First-principles data

crystal	space group	case	method	remark	electron-wind parameter K = ρZ_wind for I ∥ jump vector, counted negative when the wind drives the atom along the electron flow [micro-ohm cm]
Ru	P63/mmc	jump of one solute Ga atom into a neighboring Ru vacancy, 2.64 Å jump with fractional vector 0.33, 0.67, 0.5	RPBE + a wind-force scattering model	the same calculation in r2SCAN missed its lab check; its sign is often wrong in transition metals	70
W	Im-3m	jump of one solute Ga atom into a neighboring W vacancy, 2.74 Å jump with fractional vector 0.5, 0.5, 0.5	RPBE + a wind-force scattering model	the same calculation in r2SCAN missed its lab check; the calculated sign isn't robust; its sign is often wrong in transition metals	25